[DFT (r2SCAN)] IrBiSr2O6 (R-3, #148): shortest Ir–O distance = 1.98 Å, shortest Bi–O distance = 2.30 Å, shortest Sr–O distance = 2.50 Å
[r2SCAN+U] chromium trifluoride (P4/mbm, #127): shortest Cr–F distance = 1.90 Å
[DFT (r2SCAN)] Ga3ZnNi4Sc2 (P-4m2, #115): shortest Ni–Ga distance = 2.32 Å, shortest Ni–Zn distance = 2.46 Å, shortest Sc–Ni distance = 2.77 Å
[DFT (r2SCAN)] SnAu3Ba3 (C2/m, #12): shortest Au–Sn distance = 2.76 Å, NN Au–Au separation = 3.00 Å, shortest Ba–Au distance = 3.34 Å
[r2SCAN+U+rVV10] MnNa3Br6 (C2/c, #15): shortest Mn–Br distance = 2.49 Å, shortest Na–Br distance = 2.83 Å
[DFT (r2SCAN)] Ra2YbAmO6 (Fm-3m): shortest Am–O distance = 2.13 Å, shortest Yb–O distance = 2.21 Å, shortest Ra–O distance = 3.07 Å
[r2SCAN+U] NpMg2CaO6 (R3, #146): shortest Mg–O distance = 2.04 Å, shortest Np–O distance = 2.06 Å, shortest Ca–O distance = 2.27 Å
[DFT (r2SCAN)] Hf3MnFe2 (P4/mmm): shortest Hf–Fe distance = 2.71 Å, shortest Hf–Mn distance = 2.81 Å